Simulation summary

compound & symmetry & case & functional & remark & result \\
\hline
TaMnTe$_{2}$ & - & free-standing 2D crystal & HSEsol & - & largest spin moment on one atom 3.067 μB \\
MgZnCdHgTe$_{4}$ & I$\bar{4}$, tetragonal & - & DFT-r2SCAN & - & shear modulus (Hill average) 16.13 GPa; Young's modulus (Hill average) 42.87 GPa; elastic constant C11 54.69 GPa; elastic constant C12 35.18 GPa; elastic constant C13 35.07 GPa; elastic constant C33 55.40 GPa \\
Cd$_{3}$Hg$_{2}$Se$_{2}$Te$_{3}$ & Cm, monoclinic & neutral Te vacancy defect (next to 4 Cd), 30-atom simulation cell, with respect to the elemental phases & vdW-DF2 & doubtful: it includes the strain energy of another functional's geometry & formation energy 1.03 eV \\
LaNi$_{2}$Ga & P6$_{3}$/mmc, hexagonal & - & DFT (LDA) & doubtful: it includes the strain energy of another functional's geometry & formation energy -0.51 eV per atom \\
Y$_{7}$Pd$_{2}$S$_{2}$ & Imm2, orthorhombic & - & HISS & - & density of states within about 0.4 eV of the Fermi level 0.633 states/eV per atom \\
Ca$_{2}$MgSbBi & Cmc2$_{1}$, orthorhombic & neutral Sb vacancy defect, periodic cell with 30 atoms & DFT-HSE06 & - & theoretical widest gap near the Fermi level 0.982 eV; theoretical gap between filled and empty levels 0.000 eV \\
MgZn$_{6}$Se$_{5}$Te$_{2}$ & R3m, rhombohedral & neutral Se vacancy defect (site 5 of 5), periodic cell with 42 atoms & r²SCAN+D3(BJ) & - & theoretical widest gap near the Fermi level 0.732 eV; theoretical gap between filled and empty levels 0.732 eV \\
ordered Sn$_{0.2}$Si$_{0.8}$ & I$\bar{4}$m2, tetragonal & neutral Sn vacancy defect, 30-atom cell, Sn-rich growth conditions & DFT-HSE06 & doubtful: it includes the strain energy of another functional's geometry & formation energy 2.91 eV \\
Na$_{2}$CdSnCl$_{6}$ & R3, rhombohedral & neutral Cd-on-Na antisite (site 2 of 2), 30-atom simulation cell, with respect to the elemental phases & MACE-MPA-0+D3(BJ) (machine-learned potential) & - & formation energy 2.57 eV \\
PtAg$_{3}$ & Pm$\bar{3}$m, cubic & - & HSE03 & - & theoretical band gap 0.00 eV \\
AgZnAsO4 & I-4 & - & DFT-r2SCAN & doubtful & hole mass (harmonic mean over directions) 2.166 m_e \\
Ga$_{4}$Al$_{3}$P$_{3}$As$_{4}$ & R3m, rhombohedral & Ga-site Ge (site 1 of 4), dopant: Ge, 25% & DFT-HSE06 & - & theoretical widest gap near the Fermi level 0.227 eV; theoretical gap between filled and empty levels 0.000 eV \\
TaCo2 & Fd-3m & - & DFT-HSE06 & doubtful: the cell isn't fully relaxed & density of states within about 0.4 eV of the Fermi level 0.584 states/eV per atom; spin polarisation near the Fermi level -22.06 %; largest spin moment on one atom 2.257 μB \\
Mg$_{5}$Sc$_{3}$ & I4/mmm, tetragonal & neutral Sc vacancy defect (14-fold site), 32-atom cell, Mg-rich growth conditions & DFT-r2SCAN & - & formation energy 1.21 eV \\
Cu$_{2}$Cr$_{3}$TaS$_{8}$ & R$\bar{3}$m, rhombohedral & Cr-site Ni, site fraction 1/6 & DFT-r2SCAN & not the ground state & density of states within about 0.4 eV of the Fermi level 0.242 states/eV per atom; spin polarisation near the Fermi level 64.48 %; net spin moment of the cell 16.04 μB; largest spin moment on one atom 2.896 μB \\
MgCuHfO4 & Imma & - & DFT-r2SCAN & - & volume 11.4 Å³ per atom \\
BaMg$_{2}$S$_{3}$ & Immm, orthorhombic & - & DFT-HSE06 & - & formation energy -1.81 eV per atom \\
MnCoZn2 & I4/mmm & (100) surface, 5.5 Å film & DFT-r2SCAN & - & surface energy 1.67 J/m² \\
Ca$_{3}$Ir$_{2}$B & C2/c, monoclinic & - & DFT-r2SCAN & - & density of states within about 0.4 eV of the Fermi level 0.439 states/eV per atom \\
La$_{4}$RuAu$_{3}$ & Pmm2, orthorhombic & - & DFT-r2SCAN & - & bulk modulus 69 GPa \\
ordered AlP$_{0.5}$As$_{0.5}$ & C2, monoclinic & neutral As-on-Al antisite (next to 1 As and 3 P), 36-atom simulation cell, with respect to the elemental phases & DFT-PBEsol & - & formation energy 2.45 eV \\
CsSr2Nb3O10 & P4/mmm & Mo substituting for Nb (6-fold site), 1 in 6 & r²SCAN+D3(BJ)-ATM & - & substitution energy 2.78 eV \\
SrAg2GaSi & I4mm & (100) surface, 4.4 Å film & rev-vdW-DF2 & doubtful & density of states within about 0.2 eV of the Fermi level 0.462 states/eV per atom \\
Ca$_{2}$Pd$_{3}$GaGe$_{4}$ & P$\bar{4}$m2, tetragonal & Ga-site Cd, site fraction 1/4 & DFT-r2SCAN & - & lattice constant a 4.200 Å; lattice constant c 10.79 Å; mean distance from the doped site to its 4 nearest neighbours 2.678 Å; change in volume per atom 0.942 % \\